Zn2TiO4 [Fd-3m] by HSE06 => calculated band gap 5.2 eV; vs observed: optical gap = 3.44 eV (cubic inverse spinel, direct Tauc plot, phase assigned within multiphase powder, diffuse reflectance Tauc plot)
VIrO4 [Cmmm] by PBEsol+DMFT => largest lasting moment of a d shell in the paramagnet 1.697 μB, largest instantaneous moment of a d shell 2.177 μB, mass enhancement of the quasiparticles 1.436
zinc-blende InP [F-43m], +5.4% shear strain between [001] and [110] by LDA => lowest optical phonon at the zone centre (negative if imaginary) 298.4 cm⁻¹
SnGe3O8 [P2/m] by TPSSh => calculated smallest direct gap 2.574 eV